1. hydroxylated α-Al2O3(0001), with 15.3 bridging OH per nm², band of the bend of OH bonded to two Al and Hf (mixed with the bend of OH bonded to two Al; the lower in wavenumber of 2 such; 2 modes per cell) at the reacting site before the step O-H* + (O)2HfCl2* → (O)3HfCl* + HCl (earlier: HfCl4 binds at O-H and loses Cl as HCl, then the grafted group loses Cl as HCl to another O-H), 1.4 nm² cell: DFT-PBEsol (remark: not checked against measurements; rough, from few k-points) in-plane infrared intensity Ix + Iy per cell 950 km/mol
2. gaseous CoCp(CO)(N2), name: carbonyl(cyclopentadienyl)(dinitrogen)cobalt: ωB97M-V//ωB97X-D3(BJ) (remark: a ground state's spin is unsure; spin-contaminated) ΔE for relaxation of the anion from the neutral geometry to a weakly bound fragment complex -0.61 eV
3. amorphous In-Ga-Zn oxide (In:Ga:Zn = 2:1:2), O atom (bonded to 1 In, 1 Ga and 1 Zn at 1.80 to 2.10 Å), defect-free, quenched sample 6: HSE06 on r²SCAN geometries (remark: such values missed their lab check; a learned potential made the glass) ¹⁷O C_Q 4.88 MHz
4. monoclinic HfO2(-111) after fluorination to a coverage of 18.3 F/nm², one impact of a neutral 75 eV Ar atom, incident along the normal, on a line that passes 1.14 Å from F 1.0 Å above the top and 1.30 Å from Hf 0.5 Å below the top, slab at 0 K: r²SCAN molecular dynamics (remark: one trajectory, not a mean) max. recoil KE of any F slab atom 11.63 eV
5. Ag/GaAs(110) (single adatom, bare surface): transition-state theory on rev-vdW-DF2 with r²SCAN+rVV10's prefactor (remark: the same calculation in r2SCAN+rVV10 missed its lab check on barriers) rate constant k_hop(25 °C) per path, second easiest direction 0.083 s⁻¹, rate constant k_hop(100 °C) per path, second easiest direction 37 s⁻¹, rate constant k_hop(250 °C) per path, second easiest direction 39000 s⁻¹, rate constant k_hop(400 °C) per path, second easiest direction 1.9e+06 s⁻¹
6. α-cristobalite SiO2(101) at a hydroxyl coverage of 4.9 nm⁻² (one OH per silanol Si), reaction Ga-O-H* + AlMe3 → Ga-O-AlMe2* + CH4 (next cycle's ligand exchange; following O-H* + GaMe3 → O-GaMe2* + CH4 and then O-GaMe2* + H2O → O-GaMe(OH)* + CH4 and then O-GaMe(OH)* + H2O → O-Ga(OH)2* + CH4; the grafted Ga is bonded to one O and one OH of the surface), 1.63 nm² cell: HSE06-D3(BJ)//r²SCAN+rVV10 (remark: r2SCAN+rVV10 missed its lab check on barriers; the starting surface has a lower form) transition-state energy above the adsorbed reactants 0.80 eV, ETS relative to the separated reactants -0.61 eV, reverse barrier from the adsorbed products 1.53 eV
7. non-crystalline In-Zn oxide of metal composition In:Zn = 1:2, Zn atom (bonded to 4 O; 3.62 Å from the defect) at an O vacancy holding one H (charge -1; as H on metal; the missing O was bonded to 3 In and 2 Zn; nearest metals In at 1.8 Å, Zn at 2.1 Å, In at 2.3 Å, In at 2.8 Å and Zn at 2.9 Å): HSE06 on r²SCAN geometries (remark: such values missed their lab check; a learned potential made the glass; it may ionize in a larger cell; metals trap two of the electrons, and in HSE06 such forms are almost never as stable as charge +1; the sign means little, as η is near 1) ⁶⁷Zn quadrupolar coupling constant C_Q 5.5 MHz
8. amorphous Ga2O3, O atom (bonded to 2 Ga at 1.79 to 1.84 Å), defect-free, quenched sample 6: DFT-r2SCAN (remark: such values missed their lab check; a learned potential made the glass) ¹⁷O C_Q -5.94 MHz, quadrupolar asymmetry parameter ηQ 0.83
9. Hf on Si's site near the interface of monoclinic HfO2(001) on amorphous SiO2, 2.6 Å into the amorphous SiO2 from interface 2, at a site bonded to 4 O: DFT-HSE06 (remark: one site in one model; its depth differs with its charge) spin-only total magnetic moment of the supercell, charge state +2 0.00 μB, d(Hf–O), shortest bond of the Hf atom, q = +2 1.956 Å, Q(Hf) from IAO analysis, charge state +2 1.67 e
10. loss of one H atom from adsorbed CH3CH2OH to the Ru(0001) surface, leaving CH2CH2OH* and H*, at a CH2CHCH2 precoverage of 2.9 per nm², 1.02 nm² cell: r²SCAN+rVV10//rev-vdW-DF2 (remark: not checked against measurements) energy change of the surface reaction, each species adsorbed on its own -0.33 eV
11. Si–N bond scission in aqueous SiF3-NHCH3, a molecular model of SiCN, by H2O with the aid of H3PO4, 3 further explicit waters, etchant at 1 mol/L, associative path: r²SCAN-D4/SMD//B3LYP-D4 (remark: this method missed its lab check) ΔGRC relative to isolated reactants (T = 25 °C) 22.8 kJ/mol, ΔG for forming the first intermediate, an adduct, from the separate reactants at 25 °C -2.4 kJ/mol, ΔG‡ of TS2 (2 H transfers) measured from the separated reactants at 25 °C 5.1 kJ/mol, G_rel of intermediate 2 (adduct, 25 °C, reference: reactants at infinite separation) -55.7 kJ/mol, free-energy change at 25 °C on going from the isolated reactants to the third transition state (formation of the Si-O bond) -31.6 kJ/mol, Int3 adduct free energy vs. free reactants (25 °C) -68.0 kJ/mol
12. hydroxylated tetragonal SrTiO3(001) surface with SrO termination in reconstructed form, carrying OH that bridge two Sr and lattice OH, after 0.8 HF per nm² have adsorbed, reaction HF(g) → HF(surface, split or whole), 1.21 nm² cell: HSE06//r²SCAN+rVV10 (remark: not checked against measurements; a rebuilt layer, which a real surface needn't reach) mean ΔE_rxn from zero up to this coverage -1.53 eV